{"compound": "θ-alumina", "space_group": "C2/m", "system": "+3% [010] uniaxial strain", "method": "PBE0@PBE", "calculated min. direct gap [eV]": 7.043, "expt.": "unstrained Al2O3 (α (sapphire), R-3c): band gap 8.8 eV"}